DFT results

[PBEsol on rescaled r²SCAN geometries] Cu [Fm3̄m], brittle cleavage along a (100) sheet of Zn solutes occupying Cu lattice sites, 1 Zn per 4 primitive in-plane unit cells (planar density 3.92 × 10¹⁴ cm⁻²), electrically neutral cell, fracture plane between layers initially 1.79 Å apart (remark: not checked against measurements): rigid ΔW_sep per Zn atom (doped minus pure crystal) = -0.27 eV, ideal cleavage strength (rigid separation, estimated at the opening where the r2SCAN stress peaks) = 23.5 GPa, relative change in maximum cleavage stress with respect to the pristine crystal, estimated at the separation where the r²SCAN traction peaks = -5.7 %